Calculated properties

With DFT (r2SCAN), we obtain for Zn7S3Se4 (Imm2, #44) ((001) plane strained biaxially by -1%) a longest Se bond length in the first coordination shell of 2.443 angstrom and a (001) out-of-plane strain of 1.172 %.
With HSE06+D3, we obtain for ZrTiSe2S2 (P2/m, #10) ((100) plane strained biaxially by +0.75%) a longest Se bond length in the first coordination shell of 2.669 angstrom and a (100) out-of-plane strain of -0.349 %.
Calculations on HfZrTi2S4Se4 (C2/m, #12) (at 2 GPa) with r²SCAN+D3(BJ) yield a longest Se bond length in the first coordination shell of 2.645 angstrom and a relative volume change of -5.051 %.
With DFT (r2SCAN), we obtain for Sc4Sb3Se (Cmmm, #65) ((001) plane strained biaxially by -0.5%) a longest Se bond length in the first coordination shell of 2.862 angstrom and a (001) out-of-plane strain of 0.356 %.
With HSE06+D3, we obtain for SnGe2SSe5 (Cm, #8) ((001) plane strained biaxially by +2.4%) a longest Se bond length in the first coordination shell of 2.714 angstrom and a (001) out-of-plane strain of -1.890 %.
Calculations on ZrTiSe4 (P2/m, #10) (ε_[010] = -3%, uniaxial) with r²SCAN+D3(BJ) yield a longest Se bond length in the first coordination shell of 2.674 angstrom and an average lateral strain of 0.605 %.
With hybrid DFT (HSE06), we obtain for Cd6S2Se3Te (Cm, #8) ((001) plane strained biaxially by +1.6%) a longest Se bond length in the first coordination shell of 2.708 angstrom and a (001) out-of-plane strain of -1.907 %.
Calculations on InSe (C2/m, #12) (ε_[100] = -2%, uniaxial) with HSE06+D3 yield a longest Se bond length in the first coordination shell of 2.671 angstrom and an average lateral strain of 2.063 %.
Calculations on PbCd2ZnSe4 (Cm, #8) ((010) plane strained biaxially by -0.8%) with hybrid DFT (HSE06) yield a longest Se bond length in the first coordination shell of 2.850 angstrom and a (010) out-of-plane strain of 0.840 %.
Calculations on Hf2PtS2Se4 (Cm, #8) (ε_[001] = +1%, uniaxial) with r²SCAN+D3(BJ) yield a longest Se bond length in the first coordination shell of 2.711 angstrom and an average lateral strain of -0.277 %.
With hybrid DFT (HSE06), we obtain for Sr5N2Se2 (C2/m, #12) ((001) plane strained biaxially by -1.5%) a longest Se bond length in the first coordination shell of 3.229 angstrom and a (001) out-of-plane strain of 1.099 %.
Calculations on Ta4SeS11 (Pm, #6) ((010) plane strained biaxially by -2%) with r²SCAN+D3(BJ) yield a longest Se bond length in the first coordination shell of 2.621 angstrom and a (010) out-of-plane strain of 0.590 %.
With r²SCAN+D3(BJ), we obtain for TaSe2 (Fmm2) (-2% biaxial strain in the (010) plane) a longest Se bond length in the first coordination shell of 2.576 angstrom and a (010) out-of-plane strain of 0.483 %.
Calculations on CuCoSnSe4 (Imma) (+2% biaxial strain in the (001) plane) with hybrid DFT (HSE06) yield a longest Se bond length in the first coordination shell of 2.684 angstrom and a (001) out-of-plane strain of -1.882 %.
With DFT (PBEsol), we obtain for CsPrCdSe3 (Cmcm, #63) ((001) plane strained biaxially by -3%) a longest Se bond length in the first coordination shell of 2.985 angstrom and a (001) out-of-plane strain of 0.969 %.
With r²SCAN+D3(BJ), we obtain for VW3Se8 (Pmm2) (-0.5% biaxial strain in the (010) plane) a longest Se bond length in the first coordination shell of 2.529 angstrom and a (010) out-of-plane strain of 0.214 %.
With r²SCAN+D3(BJ), we obtain for alpha-Bi2SeO5 a longest Se bond length in the first coordination shell of 1.723 angstrom.
Calculations on HfTaSeTe3 (Pm, #6) ((001) plane strained biaxially by +2%) with r²SCAN+rVV10 yield a longest Se bond length in the first coordination shell of 2.659 angstrom and a (001) out-of-plane strain of -1.270 %.
With HSE06+D3, we obtain for TeSe (P1, #1) (ε_[100] = +0.5%, uniaxial) a longest Se bond length in the first coordination shell of 2.590 angstrom.
With DFT (r2SCAN), we obtain for Sc5GeSeS4 (C2/m) (+3.6% biaxial strain in the (010) plane) a longest Se bond length in the first coordination shell of 2.771 angstrom and a (010) out-of-plane strain of -1.088 %.
Calculations on MgZnSSe (P2/m) (at 3 GPa) with DFT (r2SCAN) yield a longest Se bond length in the first coordination shell of 2.659 angstrom and a relative volume change of -3.446 %.
Calculations on Sb6SeS5 (P1, #1) with r²SCAN+D3(BJ) yield a longest Se bond length in the first coordination shell of 3.099 angstrom.
With hybrid DFT (HSE06), we obtain for Mg3TeSe2 (Immm) (-2% biaxial strain in the (010) plane) a longest Se bond length in the first coordination shell of 2.859 angstrom and a (010) out-of-plane strain of 1.242 %.
Calculations on RuAsSe (P2_1, #4) ((001) plane strained biaxially by +2%) with hybrid DFT (HSE06) yield a longest Se bond length in the first coordination shell of 2.599 angstrom and a (001) out-of-plane strain of -0.931 %.
With r²SCAN+rVV10, we obtain for Ge4SeTe3 (Pmc2_1, #26) ((001) plane strained biaxially by +1.5%) a longest Se bond length in the first coordination shell of 2.671 angstrom and a (001) out-of-plane strain of 0.091 %.
Calculations on Bi3SbSe2Te4 (Pm) (+1% biaxial strain in the (010) plane) with HSE06+D3 yield a longest Se bond length in the first coordination shell of 3.135 angstrom.
Calculations on ZrTiSe3Te (Cm, #8) (at 4.5 GPa) with r²SCAN+rVV10 yield a longest Se bond length in the first coordination shell of 2.650 angstrom and a relative volume change of -9.920 %.
With DFT (PBEsol), we obtain for CoCr2Se4 (C2/m) (+1.5% biaxial strain in the (001) plane) a longest Se bond length in the first coordination shell of 2.568 angstrom and a (001) out-of-plane strain of -1.156 %.
Calculations on SnGe3S2TeSe (Cm, #8) (at 1 GPa) with DFT (PBEsol) yield a longest Se bond length in the first coordination shell of 2.974 angstrom and a relative volume change of -2.059 %.
Calculations on In2TeSe (Fmmm) with DFT (r2SCAN) yield a longest Se bond length in the first coordination shell of 2.630 angstrom.
With hybrid DFT (HSE06), we obtain for AlGaP2Te4Se4 (P1, #1) a longest Se bond length in the first coordination shell of 2.444 angstrom.
Calculations on Cd4Se3Te (Cm, #8) ((100) plane strained biaxially by +1.2%) with DFT (r2SCAN) yield a longest Se bond length in the first coordination shell of 2.706 angstrom and a (100) out-of-plane strain of -1.048 %.